According to r²SCAN+rVV10, Al-substituted ZrO2 in the monoclinic P21/c structure (12.5% of cation sites, filled layer by layer in adjacent planes normal to the polar phase's c axis) with charge-balancing vacancies on 3.12% of the O sublattice (Zr28Al4O62 supercell, zero stress) (remark: not checked against measurements; the monoclinic phase is strongly distorted) has a mean high-frequency relative permittivity of 4.61.
According to DFT (r2SCAN), ZrO2 (polar orthorhombic Pca2₁) doped with Ca on 6.25% of the cation sublattice and charge-balanced by vacancies on 3.12% of O sites ((001) film, biaxial strain ε = +2%, one quasi-random cation arrangement in a Zr30Ca2O62 cell) (remark: not checked against measurements; the polar phase is strongly distorted) has a mean high-frequency relative permittivity of 4.89.
According to DFT (LDA), monoclinic (P21/c) Hf0.5Zr0.5O2 with Se on 6.25% of the anion sites (fully relaxed, single Hf16Zr16O60Se4 SQS) (remark: not checked against measurements) has a mean high-frequency relative permittivity of 6.00.
According to DFT (LDA), HfO2 (monoclinic, P21/c) with anion-site fractions of 3.12% N and 3.12% H (Hf32O60N2H2 supercell, zero stress) (remark: not checked against measurements) has a mean high-frequency relative permittivity of 5.10.
According to DFT (LDA), 12.5 cat.% Y + 6.25 cat.% Si co-doped tetragonal ZrO2 (P42/nmc) with compensating O vacancies on 3.12% of O sites (fully relaxed, single Zr26Y4Si2O62 SQS) (remark: not checked against measurements; the tetragonal cell is distorted, and is tetragonal only on average) has a mean high-frequency relative permittivity of 5.21.
At the DFT-PBEsol level, Hf0.5Zr0.5O2 (polar orthorhombic Pca2₁) doped with Tm on 12.5% of the cation sublattice and charge-balanced by vacancies on 3.12% of O sites (fully relaxed, single Hf14Zr14Tm4O62 SQS) (remark: not checked against measurements) shows a mean high-frequency relative permittivity of 5.15.
According to DFT (LDA), 12.5 cat% La-doped t-HfO2 (P42/nmc) with charge-compensating vacancies on 3.12% of the oxygen sites and dopants filling, one after another, neighboring cation layers normal to the polar-phase b axis (Hf28La4O62 supercell, zero stress) (remark: not checked against measurements; the tetragonal cell is distorted, and is tetragonal only on average) has a mean high-frequency relative permittivity of 5.14.
According to r²SCAN+rVV10, tetragonal P42/nmc HfO2 with Pr substituting 18.8% of the cation sites and charge-compensating vacancies on 4.69% of the O sites (fully relaxed, single Hf26Pr6O61 SQS) (remark: not checked against measurements; the tetragonal cell is distorted, and is tetragonal only on average; nearer to cubic than to tetragonal) has a mean high-frequency relative permittivity of 4.64.
According to r²SCAN+rVV10, titanium-doped tetragonal-phase Hf0.5Zr0.5O2 (P42/nmc), doping level 12.5% of cation sites (in-plane lattice fixed to the polar phase's (001) plane at -2% biaxial strain, most stable orientation of this phase, one Hf14Zr14Ti4O64 special quasirandom structure) (remark: not checked against measurements; the tetragonal cell is distorted, and is tetragonal only on average) has a mean high-frequency relative permittivity of 5.02.
At the r²SCAN+rVV10 level, monoclinic (P21/c) Hf0.5Zr0.5O2 with Gd on 6.25% of the cation sites, Si on 3.12% of the cation sites and compensating vacancies on 1.56% of the O sites (stress-free, one quasi-random Zr15Hf14Gd2SiO63 cell) (remark: not checked against measurements) shows a mean high-frequency relative permittivity of 4.60.
According to r²SCAN+rVV10, dual cation-doped m-HfO2 (P21/c) with Al on 3.12% and Y on 3.12% of cation sites and charge-compensating vacancies on 1.56% of O sites (fully relaxed, single Hf30AlYO63 SQS) (remark: not checked against measurements) has a mean high-frequency relative permittivity of 4.51.
At the r²SCAN+rVV10 level, tetragonal (P42/nmc) HfO2 with Nd on 6.25% of the cation sites and compensating vacancies on 1.56% of the O sites (clamped to the polar phase's (001) plane at 0% biaxial strain, in its own lowest orientation, one quasi-random Hf30Nd2O63 cell) (remark: not checked against measurements; the tetragonal cell is distorted, and is tetragonal only on average) shows a mean high-frequency relative permittivity of 4.72.
According to DFT (LDA), titanium-doped tetragonal-phase Hf0.25Zr0.75O2 (P42/nmc), doping level 3.12% of cation sites (fully relaxed, single Zr24Hf7TiO64 SQS) (remark: not checked against measurements) has a mean high-frequency relative permittivity of 5.55.
According to DFT-PBEsol, polar orthorhombic (Pca21) ZrO2 with Ca on 3.12% of the cation sites and W on 3.12% of the cation sites (stress-free, one quasi-random Zr30CaWO64 cell) (remark: not checked against measurements) has a mean high-frequency relative permittivity of 5.55.
At the hybrid DFT (HSE06) level, Y/Mo co-doped tetragonal Hf0.5Zr0.5O2 (P42/nmc) with 12.5% Y and 6.25% Mo on the cation sites (fully relaxed, single Hf13Zr13Y4Mo2O64 SQS) (remark: not checked against measurements; the tetragonal cell is distorted, and is tetragonal only on average) shows a mean high-frequency relative permittivity of 4.57.
At the DFT-PBEsol level, tetragonal P42/nmc ZrO2 with Ho substituting 6.25% of the cation sites and charge-compensating vacancies on 1.56% of the O sites (fully relaxed, single Zr30Ho2O63 SQS) (remark: not checked against measurements) shows a mean high-frequency relative permittivity of 5.51.